Computed values

* NbO$_{10}$Sb$_{2}$Ta (space group Pm): PET-MAD-S 1.6 (machine-learned potential) V/N 13.7 Å^3/atom
* L12 NbRh$_{3}$, with the lattice vectors of HfRh$_{3}$: DFT (PBEsol) DOS near E$_{F}$ (about ±0.2 eV) 0.584 states/eV per atom, mean Fermi speed 5.067 10⁵ m/s, unscreened plasma energy averaged over polarisation directions 5.564 eV, directionally averaged resistivity–mean free path product 9.449 10⁻¹⁶ Ω m²
* O$_{4}$SiZr (space group P2/c), under an applied pressure of 1.5 GPa: DFT (PBE) lattice parameter a 5.311 Å, b lattice parameter 5.378 Å, lattice constant c 5.388 Å, ρ 4.450 g/cc, nearest-neighbor distance averaged over all atoms 1.822 Å, smallest first-neighbour distance of oxygen 1.773 Å [experiment: O4SiZr (phase not stated) at ambient pressure: density 4.6 g/cm³ (tetragonal)]
* Mg3Fe4Al2 (space group P-1): DFT (PBE) magnetic moment per atom 0.83 Bohr magnetons per atom